Calculated properties

HSE06 run on tetragonal Y2NbVSe8 in No. 82 (remark: doubtful: it includes the strain energy of another functional's geometry) finished: formation energy referenced to the I41/a phases of YVSe4 and YNbSe4 = 2.132 meV/atom